PET-OMat-S (machine-learned potential) run on tetragonal Zn2Ag3Nb in P4/mmm finished: lowest optical-branch frequency at the BZ center (negative for an imaginary mode) = 56.60 1/cm
HSE06 run on orthorhombic SnPb4Se2Te3 in Imm2, +3% (010) biaxial strain finished: V/N = 34 Å³/atom
GLLB-SC run on hexagonal Xe in P63/mmc, under an applied pressure of 4 GPa finished: calculated smallest valence-to-conduction band gap at the same k-point = 9.814 eV; vs measured: Xe (fcc, Fm-3m) at ambient pressure: band gap = 9.3 eV
PBEsol run on tetragonal Ga6NiEu in P4/mmm finished: bulk modulus K = 83 GPa
HISS run on orthorhombic Au8Nb3Ta in Immm finished: density of states within about 0.4 eV of the Fermi energy = 0.212 states/eV per atom
PET-OMat-S (machine-learned potential) run on tetragonal SnMnLi2Se4 in I-4, +1.5% (110) biaxial strain finished: strain energy = 1.717 meV atom⁻¹, mean in-plane normal stress in the tension-positive convention = 0.697 GPa
SevenNet-l3i5 (machine-learned potential) run on monoclinic NbTaLa2O8 in C2, -2.25% (100) biaxial strain finished: V/N = 14 Å³/atom
SevenNet-0 (machine-learned potential) run on Y4Pt4Ga in C2/m (remark: without LO-TO splitting) finished: highest phonon wavenumber at q = 0 (without LO–TO splitting) = 201 1/cm
BEEF-vdW run on tetragonal Sn2Pd9Hf in P4/mmm finished: formation enthalpy = -0.6 eV/atom
r2SCAN run on Ge3Si2C in P3m1, +3% uniaxial strain along [0001], other dimensions held finished: calculated band gap = 0.0 eV
HSE06 run on rhombohedral GaBPAs in R3m, +1.2% (0001) biaxial strain finished: lowest optical-branch frequency at the BZ center (negative for an imaginary mode) = 107.4 1/cm
HSE06+D3(BJ) run on alpha-tetrathiafulvalene (C6H4S4) in P21/c, under an applied pressure of 6 GPa finished: calculated smallest valence-to-conduction band gap at the same k-point = 1.630 eV